rev-vdW-DF2 run on elementary step Al(CH3)Cl2* → Al(CH3)Cl* + Cl* on the Al/Cu-terminated θ-CuAl2(101) surface finished: Al-Cl distance in the transition state (breaking bond) = 3.17 Å, magnitude of the transition state's imaginary frequency (rigid slab) = 62 cm-1, net Bader charge on the adsorbate in the transition state = -0.32 e, zero-point correction to the forward barrier = -0.02 eV